Computed values

ωB97M-V//ωB97X-D3(BJ) predicts that gaseous MoCl2(PMe3)2 (name: dichlorobis(trimethylphosphine)molybdenum) (remark: the singlet is spin-contaminated, so the true gap may differ much; a ground state's spin is unsure) has an electronic energy difference (singlet minus quintet) of 0.37 eV. ωB97M-V//ωB97X-D3(BJ) predicts that gaseous IrO⁺ (quintet, cation of: iridium monoxide) (remark: the singlet is spin-contaminated, so the true gap may differ much) has an electronic energy difference (singlet minus quintet) of 0.46 eV.